First-principles data

formula & space group & method & result \\
\hline
trigonal TiMoCN & No. 157 & r2SCAN & resistivity at 300 K 104.2 μΩ cm \\
CdSnZn2Te4 & C2/m & HSE06 & volume 26.5 Å³/atom \\